Pd₂BaP₂ [P4/mmm] was studied in DFT-r2SCAN, where its energy below which phonons contribute half of the electrical resistivity at 77 K equals 10 meV.

Ni₄YAs₂ [P4₂/mnm] was studied in DFT-r2SCAN, where its energy below which phonons contribute half of the electrical resistivity at 77 K equals 16 meV.